{"formula": "SiSI2", "sg": "C2/m", "case": "on the lattice of SiSeI2", "xc": "GGA-PBE", "density of states within about 0.2 eV of the Fermi level [states/eV per atom]": 0.451}
{"formula": "PtCrO2", "sg": "R-3m", "xc": "r²SCAN", "remark": "not the ground state; doubtful", "density of states within about 0.2 eV of the Fermi level [states/eV per atom]": 0.117, "spin polarisation near the Fermi level [%]": -0.16}
{"formula": "ordered PbGe0.5Sn0.5", "sg": "P3m1, no. 156", "xc": "GGA-PBE", "density of states within about 0.2 eV of the Fermi level [states/eV per atom]": 0.591, "mean Fermi velocity [10⁵ m/s]": 6.269}
{"formula": "Nb2CN", "sg": "P4/nmm, no. 129", "case": "-0.8% [001] uniaxial strain", "xc": "r²SCAN", "density of states within about 0.2 eV of the Fermi level [states/eV per atom]": 0.402, "energy relative to the unstrained cell [meV/atom]": 1.546, "uniaxial stress, positive in tension [GPa]": -5.200}